First-principles data

At the r2SCAN+rVV10 level, Hf substitution at Mo paired with a neighbouring H adatom, free-standing 2D 2H-MoTe2 (remark: the same atoms are lower as another defect; not checked against measurements) shows a binding energy for neutral defects (> 0 is attractive) of 1.11 eV.

At the rev-vdW-DF2 level, Ni on W's site beside an adatom of H in free-standing monolayer 2H-WS2 (remark: not checked against measurements) shows a binding energy for neutral defects (> 0 is attractive) of 2.22 eV.